With optB88-vdW//rev-vdW-DF2, we obtain for the reaction Ru(dmbd)(CO)3* + O* → Ru(CO)3* + CH3C(CH2)C(CH3)CH2O* on Ru(10-15) (dmbd: 2,3-dimethylbutadiene) (remark: the same calculation in rev-vdW-DF2 missed its lab check; only an estimate, as no saddle converged) a reaction barrier referenced to the separately adsorbed reactants of 2.38 eV.